Computed values

Formula & Space group & System & Functional & Cell length a [angstrom] & Unit-cell edge length c [angstrom] & ρ [g cm⁻³] & Average nearest-neighbor distance [angstrom] & Minimum first-shell distance around Si [angstrom] & Distance from silicon to the furthest atom in its first coordination sphere [angstrom] \\
\hline
TiSi$_{3}$O$_{8}$ & R-3m & (11-20) plane strained biaxially by -0.75% & PBEsol & 5.361 & 53.48 & 1.931 & 1.626 & 1.603 & 1.632 \\